First-principles data

Si4CGe3 in Cm, (010) surface, 9.2 Å film by DFT-LDA → computed electronic band gap 0.00 eV
S₅TeZn₆ in No. 8, zinc-site indium (site 5 of 6), substituted fraction x = 1/12 by DFT-LDA (remark: doubtful) → total magnetization of the cell 0.002 Bohr magnetons, largest atomic spin magnetic moment 0.000 Bohr magnetons